MACE-MPA-0 (machine-learned potential) run on Ba2LaRuO6 in C2/m, at 5 gigapascals finished: H − H(R-3) = -0.110 meV atom⁻¹